DFT results

compound, functional, remark, result
"interface between crystalline AlCr and amorphous ZrO2, with 2 interfacial O atoms per nm²", r2SCAN, a learned potential made the glass, separated-electrode WF 4.449 eV; work of separation with slabs frozen at the interface geometry 3.559 J/m^2
Mg2Er on Si(111), r²SCAN with HSE06 band edges, this method failed its lab check; 4f levels left out, n-type Schottky barrier height 0.23 eV; p-type Schottky barrier height 0.89 eV
ZnSe2(110) (Pa-3) deposited on LaYO3(001) (Pnma), r²SCAN+rVV10, -, work of separation (WoS) 1.34 J/m^2; shortest interfacial contact distance 1.92 Å
NiGe on O-terminated diamond(100), r²SCAN with HSE06 band edges, this method failed its lab check, n-type Schottky barrier height 3.29 eV; p-type Schottky barrier height 2.01 eV
HfZrO4(101) (P-1) [baddeleyite (-101)]/AlInN2(110) (Pmc2_1) [wurtzite (10-10)] heterostructure, r²SCAN+rVV10 with HSE06 band edges, -, VBM of HfZrO4 relative to AlInN2 -1.29 eV; CBM of HfZrO4 relative to AlInN2 1.56 eV
CaSe(100) (Fm-3m)/ZnAl2O4(100) (Fd-3m) heterostructure, r²SCAN+rVV10 with HSE06 band edges, -, VBM of CaSe relative to ZnAl2O4 2.69 eV; CBM of CaSe relative to ZnAl2O4 -0.51 eV
Hf(0001) deposited on CaO(001), r²SCAN+rVV10 with HSE06 band edges, -, n-type Schottky barrier height 1.31 eV
interface between Nb3Ru and amorphous ZrO2, r²SCAN with HSE06 band edges, a learned potential made the glass; doubtful, p-type Schottky barrier height 3.998 eV
Pt3Te4(0001) (R-3m) deposited on Ba3SiO5(112) (I4/mcm), r²SCAN+rVV10, this method failed a lab check: work of separation, work of separation (WoS) 0.37 J/m^2
amorphous Y0.7Si0.3O1.65/single-layer MoS2 interface, r²SCAN with hybrid band edges, a learned potential made the glass; this method failed its lab check, conduction band offset (Y0.7Si0.3O1.65 relative to MoS2) 3.145 eV; valence band offset (barrier for holes) 1.318 eV
Nb(110) deposited on NbC(110), r²SCAN+rVV10, this method failed its lab check, interfacial cleavage energy 4.95 J/m^2; work of adhesion (capped at twice the metal surface energy) 4.95 J/m^2; Young–Dupré contact angle 5 °
β-In0.5Ga1.5O3/β-Al0.25In0.5Ga1.25O3 on β-In0.5Ga1.5O3(−201), a dielectric-dependent hybrid with spin–orbit coupling, -, CBM of β-Al0.25In0.5Ga1.25O3 relative to β-In0.5Ga1.5O3 0.143 eV; computed band gap of β-In0.5Ga1.5O3 4.421 eV; computed band gap of β-Al0.25In0.5Ga1.25O3 4.506 eV